Simulation summary

PBEsol+SOC run on magnesium nitride (Ia-3, No. 206), Fe-on-Mg substitution, 1 in 24 finished: net spin magnetic moment per cell = 4.073 μ_B, highest spin moment of any atom = 3.208 μ_B, maximum magnitude of the site-projected orbital moment = 0.092 μ_B
PBEsol run on CoPt3 (Pm-3m, No. 221), Ta-on-Pt substitution, 1 in 24 (remark: doubtful) finished: net spin magnetic moment per cell = 19.23 μ_B